DFT results

formula, functional, zero-point energy change on adsorption [eV], net Bader charge on the adsorbate [e], work function change on adsorption (one adsorbate per 1.4 nm²) [eV], highest harmonic wavenumber of the adsorbate [cm-1]
adsorbed CH₃NH₂ on Al-terminated Al₃Ta(110), rev-vdW-DF2, 0.08, -0.08, -0.71, 3375